Simulation summary

ZrCo₅P₂ in Immm, #71; r2SCAN; C11: 353 GPa; C12: 121 GPa; C13: 168 GPa; C22: 454 GPa; C23: 110 GPa; C33: 356 GPa